Compound	Case	Method	Remark	Result
zinc-blende Ge0.5Si0.5	Au replacing Si (Au_Si)	DD-RSH-CAM	-	highest stable charge 1 e; lowest stable charge -1 e
amorphous mixed oxide of indium, gallium and zinc in the atomic proportions 3:1:2	Zn atom (neighbours O at 1.85, 1.87 and 1.99 Å; nearest metal Zn at 3.10 Å; 1.89 Å from the defect) at an O vacancy (charge +2; the missing O was bonded to 3 In and 1 Zn; nearest metals Zn at 1.9 Å, In at 2.3 Å, In at 2.4 Å, In at 2.6 Å and In at 3.4 Å)	LAK ΔSCF on r²SCAN geometries	not checked against measurements; a learned potential made the glass; includes a lasting rearrangement of the glass; without the cell's charged background, about 0.2 eV higher per unit of positive charge	core-level Zn 2p binding-energy shift (relative to its element's mean in the defect-free film) 0.70 eV
the reaction CHCHCHCCHC* → CCHCHCCHC* + H* on Rh(111)	-	harmonic transition-state theory on optB88-vdW//rev-vdW-DF2	the same calculation in rev-vdW-DF2 missed its lab check on barriers	log10 of the forward rate constant in s⁻¹ (200 °C) 10.1; log10 of the forward rate constant in s⁻¹ (300 °C) 10.6; log10 of the forward rate constant in s⁻¹ (400 °C) 11.0; log10 of the backward rate constant in s⁻¹ (300 °C, per site at unit coverages) 7.9
amorphous InGaZnO4	Zn atom (bonded to 4 O; to 5 O without the defect; 2.53 Å from the defect) at an O vacancy holding one H (charge +1; as H on metal; the missing O was bonded to 1 In, 1 Ga and 1 Zn; nearest metals Ga at 2.0 Å, In at 2.3 Å, Zn at 2.5 Å, Ga at 2.8 Å and Ga at 3.2 Å)	HSE06 on r²SCAN geometries	such values missed their lab check; a learned potential made the glass	quadrupole coupling C_Q of ⁶⁷Zn 46.0 MHz
CF⁻ formation from C3F3 by gas-phase DEA with loss of neutral CF2C	parent molecule: trifluoropropargyl radical	CCSD(T)//ωB97X-D3(BJ)	not checked against measurements	thermochemical threshold energy at 0 K 4.71 eV
gas-phase reaction [IrCl(cod)]2 → 2 IrCl(cod)	cod: 1,5-cyclooctadiene	ωB97M-V//PBE0-D3(BJ)	not checked against measurements	dissociation enthalpy at 298 K 250.6 kJ/mol; Gibbs energy of reaction at 298 K and 1 bar 185 kJ/mol; Gibbs energy of reaction at 500 K and 1 bar 138 kJ/mol; Gibbs energy of reaction at 700 K and 1 bar 91 kJ/mol
breakup of the free negative ion MoH6⁻ into MoH5⁻ and H fragments	-	ωB97M-V//ωB97X-D3(BJ)	not checked against measurements	dissociation energy at 0 K 2.48 eV
gaseous B(AsH3)	name: (arsine)boron	ωB97M-V without VV10//ωB97X-D3(BJ)	-	dipole moment 3.15 D